Calculated properties

Crystal & Case & Method & Remark & ¹⁷O quadrupole coupling constant (C_Q) [MHz] \\
\hline
a-InGaZnO$_{4}$ model prepared by cooling at 3 K/ps & O atom (bonded to 1 In, 1 Ga and 1 Zn at 1.79 to 2.10 Å), quenched sample no. 3, free of defects & LAK on r2SCAN geometries & such values missed their lab check; a learned potential made the glass & 4.24 \\